Computed values

HSE06 (partly with r²SCAN force constants) + T-matrix and Boltzmann transport predicts that Hf_{C} in 3C-silicon carbide (1E20 defects/cm3 of charge +2, Hf shifted off its lattice site (interstitial-like, adjacent vacancy), no phonon scattering by carriers, single-mode RTA, 300 K) (remark: the same calculation in r2SCAN missed its lab check on dopants that give free carriers; the defect's scattering is probably a little low; may not be converged in the phonon mesh; from a small supercell, whose images affect the defect strongly) has a frequency below which phonons contribute 50% of κ_L of 1.9 THz and a phonon mean free path (MFP) at which cumulative κ reaches 50% of the total of 1600 nm.